Calculated properties

SnNbCa (I4/mmm) | HSE06 | average DOS within approximately ±0.4 eV of the Fermi level: 0.507 states/eV per atom
(112̄0)-oriented CuNi₂Ru surface (R3m), 3.8 Å film | GAM (remark: doubtful) | average DOS within approximately ±0.2 eV of the Fermi level: 1.437 states/eV per atom